Relaxed structures from a DFT study of the aqueous cleavage of the Si-N bond of Si(OSiH3)3-NHSiH3 (a cluster model of silicon oxynitride) by H3PO4 with H3O⁺; 3 further explicit waters, its parts already together

They can include metastable forms and fragments. Learned potentials proposed many of the starting structures.

The reactants' complex (25 H, 1 N, 11 O, 1 P and 5 Si atoms, charge +1, singlet), relaxed in B3LYP-D4 in a continuum of water:
43
pbc="F F F"
Si 0.983 4.852 0.245
O 0.525 3.262 0.202
Si 0.423 1.801 -0.452
O 1.738 1.431 -1.286
Si 2.579 0.896 -2.607
O -0.94 1.587 -1.256
Si -1.989 1.55 -2.533
N 0.364 0.686 0.961
Si 0.734 1.331 2.631
O 0.403 -1.522 -1.838
P -0.901 -2.394 -1.973
O -2.094 -1.581 -1.347
O -0.69 -3.697 -1.113
O -1.2 -2.722 -3.381
O -2.068 -0.618 1.084
O 0.137 -3.562 1.379
O 1.763 -1.666 0.377
O -1.62 -2.378 3.095
H -0.084 5.672 -0.371
H 2.251 5.013 -0.502
H 1.165 5.223 1.665
H 1.654 0.734 -3.75
H 3.231 -0.386 -2.268
H 3.603 1.916 -2.923
H -3.323 1.174 -2.022
H -1.511 0.58 -3.54
H -2.04 2.906 -3.129
H 0.993 -0.137 0.776
H -0.339 2.283 2.963
H 2.064 1.961 2.562
H 0.721 0.145 3.509
H 0.963 -1.629 -1.004
H -2.032 -1.26 -0.394
H -0.416 -3.611 -0.146
H -0.596 0.24 0.999
H -2.003 -1.25 1.843
H -2.859 -0.079 1.238
H -0.493 -3.196 2.049
H 0.431 -4.421 1.718
H 1.334 -2.413 0.866
H 2.717 -1.832 0.361
H -1.223 -1.97 3.882
H -2.353 -2.921 3.427

The products' complex (25 H, 1 N, 11 O, 1 P and 5 Si atoms, charge +1, singlet), relaxed in B3LYP-D4 in a continuum of water:
43
pbc="F F F"
Si 0.39 1.427 -3.288
O 0.606 0.583 -1.865
Si 1.008 0.876 -0.32
O 0.644 2.391 0.061
Si 0.917 3.729 0.994
O 2.556 0.568 -0.034
Si 3.998 -0.131 -0.438
N -3.215 0.287 1.089
Si -3 0.733 -0.681
O -1.195 -1.762 1.916
P 0.101 -0.886 1.96
O 1.366 -1.789 1.98
O 0.077 -0.159 0.55
O 0.078 0.066 3.094
O 1.989 -3.09 -0.099
O -1.586 -3.216 -0.117
O -1.824 2.04 2.716
O 0.181 -2.263 -1.975
H 1.353 2.548 -3.339
H 0.628 0.47 -4.388
H -0.999 1.935 -3.333
H 1.257 3.316 2.373
H -0.315 4.546 0.981
H 2.04 4.494 0.406
H 4.414 -1.025 0.663
H 4.995 0.949 -0.619
H 3.84 -0.892 -1.698
H -2.249 2.277 3.554
H -2.541 -0.482 -1.371
H -4.329 1.182 -1.137
H -2.009 1.818 -0.696
H -1.318 -2.389 1.094
H -0.996 -2.887 -0.84
H -1.11 1.403 2.956
H 1.863 -4.044 0.023
H -2.721 -0.587 1.344
H -2.804 1.021 1.734
H 1.377 -2.834 -0.833
H -1.322 -4.138 0.032
H 1.59 -2.344 1.131
H -4.199 0.159 1.356
H 0.254 -1.292 -2.053
H 0.212 -2.608 -2.881

An intermediate (25 H, 1 N, 11 O, 1 P and 5 Si atoms, charge +1, singlet), relaxed in B3LYP-D4 in a continuum of water:
43
pbc="F F F"
Si -1.604 2.542 -0.864
O -1.415 1.482 0.388
Si -0.739 0.008 0.662
O 0.791 -0.185 1.19
Si 2.319 0.221 1.609
O -1.691 -1.353 0.635
Si -2.771 -1.972 -0.465
N -1.304 0.26 2.569
Si -0.987 1.901 3.251
O 0.404 -0.76 -3.374
P 0.776 -0.913 -1.862
O 0.897 -2.368 -1.538
O 2.166 -0.22 -1.607
O -0.305 -0.149 -1.068
O 1.538 -3.547 0.536
O -0.309 -3.196 2.229
O 2.301 2.346 -2.214
O 0.52 1.666 -4.238
H -2.313 1.908 -1.999
H -2.416 3.665 -0.341
H -0.291 3.055 -1.313
H 2.748 1.451 0.905
H 3.222 -0.907 1.282
H 2.365 0.464 3.073
H -3.688 -2.853 0.292
H -3.526 -0.862 -1.09
H -2.075 -2.757 -1.508
H -0.862 -0.472 3.136
H -0.812 1.752 4.713
H 0.25 2.425 2.643
H -2.156 2.747 2.95
H 0.4 0.198 -3.735
H 2.366 -3.177 0.89
H 2.224 0.765 -1.8
H 0.793 -3.419 1.254
H 1.275 -3 -0.337
H -2.31 0.06 2.621
H -0.949 -2.614 1.765
H -0.794 -4.011 2.436
H 1.97 2.938 -1.518
H 3.192 2.667 -2.429
H 1.119 2.07 -3.568
H -0.319 2.146 -4.16

An intermediate (25 H, 1 N, 11 O, 1 P and 5 Si atoms, charge +1, singlet), relaxed in B3LYP-D4 in a continuum of water:
43
pbc="F F F"
Si -0.926 -2.336 1.088
O 0.34 -1.436 0.535
Si 0.78 -0.489 -0.729
O 1.221 -1.172 -2.154
Si 0.535 -1.747 -3.538
O 0.829 1.131 -0.555
Si 1.001 2.612 -1.234
N 2.626 -0.631 -0.11
Si 3.149 -2.26 0.456
O -3.498 -0.281 -0.939
P -2.231 0.433 -1.447
O -2.059 1.815 -0.775
O -2.557 0.699 -2.959
O -1.001 -0.439 -1.314
O 2.678 1.228 2.135
O 0.099 0.785 3.032
O -4.196 0.307 1.4
O -1.949 1.871 1.747
H -0.407 -3.155 2.207
H -1.437 -3.225 0.019
H -2.014 -1.464 1.578
H -0.432 -2.828 -3.238
H -0.148 -0.656 -4.275
H 1.637 -2.285 -4.369
H 0.325 2.662 -2.553
H 2.447 2.892 -1.426
H 0.425 3.624 -0.322
H 2.734 0.045 0.671
H 2.784 -2.376 1.88
H 2.496 -3.291 -0.372
H 4.619 -2.331 0.294
H -4.197 -0.478 1.97
H -1.949 1.848 0.259
H -1.802 0.937 -3.527
H 3.244 -0.285 -0.853
H 3.332 1.052 2.83
H 2.843 2.146 1.866
H 0.093 1.075 3.956
H 1.014 0.97 2.711
H -3.43 0.853 1.704
H -3.811 -0.07 0.045
H -2.062 2.767 2.101
H -1.146 1.482 2.207
